Compound & System & Theory & Molybdenum–oxygen bond length [Å] & Lower end of the Mo–Mo bond-length range [Å] & Longest Mo-Mo bond distance [Å] & Distance from surface Mo to the bonded S atom of the adsorbate [Å] \\
\hline
Mo(110) slab with a p(2×1) array of O adatoms in threefold-coordinated hollows (½ monolayer) & surface Mo atom (bonded to O and 10 Mo, and to S of the adsorbate; 1.1 Å below the adsorbate-free surface's top heavy atom) beside intact adsorbed thiophene, at a coverage of 0.89/nm² & r2SCAN+rVV10 & 2.10 & 2.60 & 3.24 & 2.74 \\